DFT results

Within r2SCAN+U, MnZr2O6 (space group C2/m) is found to have a ΔEf of -3.05 eV/atom.